Task: estimate the HSEsol result for a Pd atom occupying a Ni lattice site (PdNi) (next to 6 Fe and 6 Ni) in Fe$_2$Ni$_7$ intermetallic in P-31m, trigonal (1/21 substitution) (remark: doubtful: the cells may be in different spin or electronic states, so their differences needn't come from the stated change).
Answer: density of states within about 0.4 eV of the Fermi level 0.296 states/eV per atom, spin polarisation near the Fermi level -39.26 %, net spin moment of the cell 35.69 μB and largest spin moment on one atom 3.308 μB

Q: What does GGA-PBEsol give for BaCa intermetallic in R-3m, rhombohedral?
A: The density of states within about 0.4 eV of the Fermi level is 1.463 states/eV per atom.

Q: What does rVV10 give for a neutral Ni vacancy in NbIrNi4 in F-43m (24-atom cell)?
A: The density of states within about 0.4 eV of the Fermi level is 1.188 states/eV per atom, the spin polarisation near the Fermi level is -6.98 % and the largest spin moment on one atom is 0.174 μB.

Q: What does optPBE-vdW give for MnNi$_6$In intermetallic in P4/mmm, tetragonal?
A: The density of states within about 0.4 eV of the Fermi level is 1.124 states/eV per atom, the spin polarisation near the Fermi level is -3.08 % and the largest spin moment on one atom is 3.156 μB.

Q: What does HSE give for La8Si5As in I-4?
A: The density of states within about 0.4 eV of the Fermi level is 0.541 states/eV per atom.

Q: What does HSEsol give for a Se atom occupying a Te lattice site (Se$_{\mathrm{Te}}$) in V$_3$Te$_2$ (vanadium telluride) in I4/mmm, tetragonal (1/10 substitution)?
A: The density of states within about 0.4 eV of the Fermi level is 0.534 states/eV per atom.

Q: What does HSE give for CaMn4Ge6 in I-42m?
A: The density of states within about 0.4 eV of the Fermi level is 0.402 states/eV per atom, the spin polarisation near the Fermi level is -5.26 % and the largest spin moment on one atom is 2.970 μB.

Q: What does rVV10 give for a Sb atom occupying a P lattice site (SbP) (site 2 of 2) in Ta$_5$As$_2$P$_3$ in P-6m2, hexagonal (1/9 substitution)?
A: The density of states within about 0.4 eV of the Fermi level is 0.188 states/eV per atom.